Computed values

| Compound | Space group | System | Theory | Calculated band gap [eV] |
|---|---|---|---|---|
| Mg4IrCu | I422 | at 10 GPa | DFT-HSE06 | 0.00 |